Calculated properties

Nb2MoO8 [P1, triclinic], Zr-on-Nb substitution (Zr_Nb) (site 2 of 2), substitution level 1/6 by DFT-r2SCAN (remark: doubtful) → substitution energy 0.31 eV
SnGe [Pmma, orthorhombic], (001) surface, slab thickness 12.3 Å, H-passivated by DFT-PBEsol → density of states within about 0.2 eV of the Fermi level 0.058 states/eV per atom, surface energy relative to the bulk and H2 molecules 0.777 J/m²